DFT results

ScHfMo2Ga2 [Amm2, orthorhombic], -3% [010] uniaxial strain by GGA-PBEsol (remark: doubtful: the average over energy may be far from the value at the Fermi level itself, and can even change the other way) => average DOS within approximately ±0.4 eV of the Fermi level 0.715 states/eV per atom
FeNiO2 [P3m1, trigonal], -3.6% (0001) biaxial strain, out-of-plane dimension fixed by GGA-PBE (remark: doubtful) => average DOS within approximately ±0.4 eV of the Fermi level 0.953 states/eV per atom, electron spin polarization in an energy window around EF -44.92 %, E_strained − E_unstrained 38.23 meV per atom
ordered TlGaSe1.5Te0.5 [P3m1, trigonal] by rev-vdW-DF2 => average DOS within approximately ±0.4 eV of the Fermi level 0.122 states/eV per atom
TaAl5 [P6322, hexagonal] by GGA-PBE (remark: doubtful) => average DOS within approximately ±0.4 eV of the Fermi level 0.460 states/eV per atom
4Hb-TaSe2 [P63/mmc, hexagonal], -1.2% (0001) biaxial strain by PBE+D3(BJ) => average DOS within approximately ±0.4 eV of the Fermi level 0.518 states/eV per atom, E_strained − E_unstrained 3.620 meV per atom, avg. in-plane stress (+ = tension) -2.314 GPa
hexagonal Mg2Ni by LAK => average DOS within approximately ±0.4 eV of the Fermi level 0.456 states/eV per atom
Cu3Ti4O12 [Im-3, cubic] by r²SCAN => average DOS within approximately ±0.4 eV of the Fermi level 0.303 states/eV per atom
B4N3Sb [Amm2, orthorhombic] by vdW-DF-cx => average DOS within approximately ±0.4 eV of the Fermi level 0.108 states/eV per atom
Mo3P [I-42m] by GGA-PBEsol => average DOS within approximately ±0.4 eV of the Fermi level 0.682 states/eV per atom
ordered Ta0.5Nb0.5O2 [P-421m, tetragonal], +2.25% [001]/[100] shear strain by GGA-PBE => average DOS within approximately ±0.4 eV of the Fermi level 0.457 states/eV per atom, E_strained − E_unstrained 1.792 meV per atom, shear stress component 2.108 GPa
NbTi3O8 [P63mc, hexagonal] by GGA-PBEsol (remark: doubtful) => average DOS within approximately ±0.4 eV of the Fermi level 0.312 states/eV per atom
Mg3Cu2O4Cl2 [I4/mmm, tetragonal] by rev-vdW-DF2 => average DOS within approximately ±0.4 eV of the Fermi level 0.150 states/eV per atom
NbSTe [F-43m, cubic] by GGA-PBE (remark: doubtful: the average over energy may be far from the value at the Fermi level itself, and can even change the other way) => average DOS within approximately ±0.4 eV of the Fermi level 0.695 states/eV per atom
CrSO6 [I4/mmm, tetragonal], at 7.5 GPa by GGA-PBE => average DOS within approximately ±0.4 eV of the Fermi level 0.589 states/eV per atom
HfMo2N3 [Cm] by WC => average DOS within approximately ±0.4 eV of the Fermi level 0.306 states/eV per atom
MgNiCr4O8 [F-43m, cubic], +3.6% (111) biaxial strain by rSCAN (remark: doubtful) => average DOS within approximately ±0.4 eV of the Fermi level 0.343 states/eV per atom, electron spin polarization in an energy window around EF 3.34 %